r²SCAN on HSE06 geometries gives a Sn-on-As substitution in zinc-blende GaAs (F-43m) (charge 0, spin 1/2, about C1 symmetry, nucleus: As with 4 Ga at 2.45 to 2.48 Å, 3.98 Å from the atom with the most spin) (remark: probably depends on the cell's size; sensitive to the k-mesh; rough, as it's sensitive to the k-mesh; the sign means little, as η is near 1) a quadrupole coupling eQVzz/h of ⁷⁵As of -5.85 MHz.